Q: What does r²SCAN+rVV10 give for the reaction Si-H* + MoO2Cl2 → Si-MoO2Cl* + HCl (ligand exchange on a hydrogen-ended surface) on Si(100)-(2×1), with one H on each dimer atom (1.18 nm² cell) (remark: not checked against measurements)?
A: The activation barrier (from the adsorbed state) is 1.32 eV, the transition-state energy (relative to the separated reactants) is 0.88 eV, the reverse barrier (from the adsorbed products) is 0.46 eV and the overall barrier (largest rise from any state to a later one, desorption included) is 1.32 eV.

Task: estimate the optB88-vdW//r²SCAN+rVV10 result for the reaction Ru(chd)(CO)2* + H2 → RuH(CO)2(chd·H)* on amorphous SiO2 with 4.1 OH per nm², carrying the product of Ru(chd)(CO)3 → Ru(chd)(CO)2* + CO (1.45 nm² cell) (remark: not checked against measurements; one patch of a glass that a learned potential made; the precursor's own reaction is doubtful; the slab has a lower form).
Answer: activation barrier (from the adsorbed state) 1.41 eV, transition-state energy (relative to the separated reactants) 1.37 eV and reaction energy (from the separated reactants to the adsorbed products) -0.11 eV